With r2SCAN+rVV10, we obtain for a nanosheet of WTe2 (P-6m2) (1L nanosheet) (remark: doubtful) a harmonic average of the effective mass of holes over crystal directions of 0.390 m₀.
Calculations on the (11-20) facet of Ge6SiC (R3m) (film 3.8 angstroms in thickness) with DFT (PBEsol) yield an ionisation energy of 4.8 eV.
Calculations on the (001) facet of PdSe2 (Pa-3) (film 6.2 angstroms in thickness) with DFT (PBEsol) yield a surface energy per unit area of 0.3 J/m².
With DFT (PBEsol), we obtain for a neutral vacant Zn site (VZn) (site 2 of 5) in MgZn5O6 (Pm) (24-atom simulation cell) (remark: doubtful: the moment doesn't fit the electron count, so bands are partly filled on this k-mesh) a net magnetic moment of the simulation cell (spin only) of 1.893 Bohr magnetons and a maximum spin magnetic moment on a single atom of 0.341 Bohr magnetons.
Calculations on a (110) slab of Ba2CaTeO6 (roughly 12 Å in thickness, outermost O sites occupied by S) with HISS+SOC yield an electron affinity χ of 3.5 eV.
Calculations on the (100) facet of ScIn3AlN5 (Imm2) (film 6.9 angstroms in thickness) with DFT (PBEsol) yield a surface energy per unit area of 1.5 J/m².
With r2SCAN meta-GGA, we obtain for ZrTi3V2Si6 (Pm) an electronic DOS in a window of about ±0.4 eV centered on the Fermi energy of 0.610 states/eV per atom.
Calculations on Al on the Zn site (AlZn) (site 2 of 3) in MgZnSe2 (P1) (1 out of 6) with DFT (PBEsol) yield a calculated largest energy gap near the Fermi level of 1.601 eV and a calculated HOMO-LUMO energy gap ΔEHL of 0.000 eV.